Computed values

Q: What does HSE06 on r2SCAN geometries give for an O atom (bonded to 1 In, 1 Ga and 1 Zn; 2.95 Å from the defect) at an O vacancy holding one H (charge +1; as H on metal; the missing O was bonded to 3 In; nearest metals In at 2.0 Å, In at 2.1 Å, In at 2.3 Å, Zn at 3.1 Å and In at 3.1 Å) in amorphous InGaZnO4 (remark: such values missed their lab check; a learned potential made the glass)?
A: The ¹⁷O quadrupole coupling constant (C_Q) is 4.64 MHz.

Task: estimate the DFT (r2SCAN) result for InGaZnO4 (R3m) with Ge on 25% of the Ga sites (3.1×10²¹ cm⁻³) (crystal with Ga and Zn in separate layers, periodic array of neutral dopants, at the undoped r2SCAN lattice, no spin-orbit coupling) (remark: the same calculation in HSE06 missed its lab check).
Answer: electron optical mass 0.656 m₀ and bare plasma energy 2.54 eV

Task: estimate the r2SCAN+rVV10 result for the reaction RuO4 → RuO3* + O* at a full inhibitor layer of HCOOH (bound by HCOOH → CHO2* + ½ H2; 6.7 per nm²) on bare (111) face of copper (1.48 nm² cell) (remark: not checked against measurements; a surface atom is drawn up, over an unknown barrier; the inhibitors move aside, over an unknown barrier).
Answer: ΔE_rxn (separated reactants → adsorbed products) -0.90 eV

Task: estimate the RPBE//rev-vdW-DF2 result for the reaction 37/4 RhSi(s) + [RhCl(CO)2]2(g) → 9/4 Rh5Si3(s) + 2 SiO2(s) + 4 C(s) + 1/2 SiCl4(g) (remark: this method missed its lab check, putting depositions too far uphill).
Answer: ZPE-uncorrected reaction energy (electronic energies only) -8.52 eV, free energy of reaction, ΔG_r, at 200 °C and a partial pressure of 1 bar for each gas -7.36 eV, free energy of reaction, ΔG_r, at 300 °C and a partial pressure of 1 bar for each gas -7.14 eV and free energy of reaction, ΔG_r, at 400 °C and a partial pressure of 1 bar for each gas -6.91 eV

Q: What does PBEsol ΔSCF on r2SCAN+rVV10 geometries give for an N atom (bonded to 2 Ni and 3 Al of the surface) of reacted NF3 (split into N (on Al and Ni) and 3 × F (on Al)) on bare (110) face of NiAl (coverage 1.08 per nm²) (remark: not checked against measurements; other products may be lower)?
A: The E_B(N 1s) + Φ(adsorbate-free surface) − E_B(N 1s of N bonded to 3 F in gas-phase NF3) is -12.50 eV.

Q: What does LDA on r2SCAN+rVV10 geometries give for a shorted SrRuO3(001)/BaTiO3(001)/SrRuO3(001) MFM stack (tetragonal P4mm ferroelectric, RuO2 electrode termination) (17 cation planes thick, ending in BaO, cubic perovskite SrRuO3 strained to fit the film, abrupt single-domain model, with Ca in place of all the outermost cations at its top interface, polarized toward the top interface) (remark: not checked against measurements; sensitive to spin; a band edge may be pinned at the Fermi level)?
A: The electric field across the film thickness (negative when opposing the polarisation) is -2.0 MV/cm.

Q: What does ωB97M-V//ωB97X-D3(BJ) give for gaseous WO2Cl2 (name: dichlorodioxotungsten) (remark: not checked against measurements)?
A: The IE_v is 11.79 eV, the adiabatic ionization energy is 11.48 eV, the vertical electron affinity EA_v is 1.69 eV, the AEA is 2.31 eV and the vertical electron detachment energy of the anion is 3.02 eV.

Task: estimate the rev-vdW-DF2 + harmonic transition-state theory result for migration of atomic oxygen into the Al-terminated (001) face of θ-phase CuAl2 (the most weakly bound atom of an adsorbed layer of 9.6 O atoms/nm² (7 per cell), with the others left on the surface, from its most stable site up to 2.15 Å deep to that 2.15 to 5 Å deep) (remark: not checked against measurements; the layer reconstructs the surface, and other reconstructions may be lower; a host atom moved far off its site; a whole plane shifted sideways, so it may depend on the slab's size).
Answer: log10 k (k in s⁻¹) at 200 °C 0.0, log10 k (k in s⁻¹) at 300 °C 2.3 and log10 k (k in s⁻¹) at 400 °C 3.9